DFT-r2SCAN gives the N5Nb4(001) surface (space group I4/m) an E_surf of 1.34 J m-2.

DFT-r2SCAN gives the Hf2In(310) surface (space group I4/mcm) an E_surf of 1.63 J m-2.

DFT-r2SCAN gives the GaSb3Zr2(001) surface (space group P-4m2) an E_surf of 0.78 J m-2.

DFT-r2SCAN gives the (11-1) facet of Na2U2O7 (sodium diuranate) (space group C2/m) (remark: perhaps lowered by a distortion) an E_surf of 0.72 J m-2.